* the reaction NH* → H* + N* on Mo(110) precovered with 12.5 NH per nm², 1.12 nm² cell: harmonic transition-state theory on rev-vdW-DF2 (remark: this method missed its lab check on clean surfaces' barriers) log10 of the backward rate constant in site⁻¹ s⁻¹ at 300 °C and unit coverages -0.1
* reaction TiBr4* + Si* → TiBr3* + SiBr* on Si-terminated C54-TiSi2(111): harmonic transition-state theory on r²SCAN+rVV10//rev-vdW-DF2 (remark: the same calculation in rev-vdW-DF2 missed its lab check on barriers; the barrier may be too low, as DFT didn't follow the whole path) log10 of the backward rate constant in site⁻¹ s⁻¹ at 300 °C and unit coverages 7.5
* the reaction H2O* + O* → 2 OH* on Si-terminated TaSi2(10-12): harmonic transition-state theory on optB88-vdW//rev-vdW-DF2 (remark: the same calculation in rev-vdW-DF2 missed its lab check on barriers) log10 of the backward rate constant in site⁻¹ s⁻¹ at 300 °C and unit coverages 9.7
* CH2NH2* → CH2* + NH2* on the Si-terminated (10-11) surface of hexagonal MoSi2: harmonic transition-state theory on r²SCAN+rVV10//rev-vdW-DF2 (remark: the same calculation in rev-vdW-DF2 missed its lab check on barriers) log10 of the backward rate constant in site⁻¹ s⁻¹ at 300 °C and unit coverages -8.4